- Na$_5$Ba$_4$SrMg$_5$Ga$_5$Se$_{20}$ (space group #82): r²SCAN total magnetic moment per atom 0.00 μB per atom
- Lu$_2$O$_2$(O$_2$) (space group #14): r²SCAN total magnetic moment per atom 0.00 μB per atom
- La$_4$O$_5$ (space group #87): PBEsol total magnetic moment per atom 0.00 μB per atom
- TeSeO$_4$ (space group #55): HSE06+D3 total magnetic moment per atom 0.00 μB per atom
- MgCd (space group Pm-3m): r²SCAN total magnetic moment per atom 0.00 μB per atom
- antiperovskite La3InO (space group Pm-3m): r²SCAN total magnetic moment per atom 0.00 μB per atom
- MgHf$_5$TiNbCo$_7$Sb$_8$ (space group #160): r²SCAN total magnetic moment per atom 0.00 μB per atom
- BaLaSbSe (space group #160): HSE06 total magnetic moment per atom 0.00 μB per atom
- CuTiON (space group #160): r²SCAN total magnetic moment per atom 0.00 μB per atom
- CaPrNiAlO$_6$ (space group #146): r²SCAN (remark: 4f moments left out) total magnetic moment per atom 0.00 μB per atom
- MgAl$_2$S$_4$ (magnesium thioaluminate) (space group #166): rev-vdW-DF2 total magnetic moment per atom 0.00 μB per atom
- SiAs$_2$Se$_4$ (space group #49): rev-vdW-DF2 total magnetic moment per atom 0.00 μB per atom
- Dy$_2$GeSe (space group #15): r²SCAN (remark: 4f moments left out) total magnetic moment per atom 0.00 μB per atom
- TaCu$_3$Po$_4$ (space group #7): r²SCAN total magnetic moment per atom 0.00 μB per atom
- NaBiO$_2$ (space group #15): r2SCAN+rVV10 total magnetic moment per atom 0.00 μB per atom
- Ba$_3$Cu$_2$Sn$_2$Se$_8$ (space group #122): HSE06 total magnetic moment per atom 0.00 μB per atom
- TiNbMn2Co4 (space group P4/mmm): r²SCAN total magnetic moment per atom 1.38 μB per atom
- Li$_2$CuSb (space group #129): r²SCAN total magnetic moment per atom 0.00 μB per atom
- AuS (gold monosulfide) (space group #12): r2SCAN+rVV10 total magnetic moment per atom 0.00 μB per atom
- SrTa$_2$O$_6$ (strontium metatantalate) (space group #38): r²SCAN total magnetic moment per atom 0.00 μB per atom
- Na$_6$AlAs$_3$ (space group #176): r²SCAN total magnetic moment per atom 0.00 μB per atom
- CsSrAsSe$_4$ (space group #62): r2SCAN+rVV10 total magnetic moment per atom 0.00 μB per atom
- BaSr$_3$Sc$_2$Ga$_2$O$_{10}$ (space group #4): r²SCAN total magnetic moment per atom 0.00 μB per atom
- Ti$_2$IrCuGe$_2$ (space group #122): HSE06 total magnetic moment per atom 0.00 μB per atom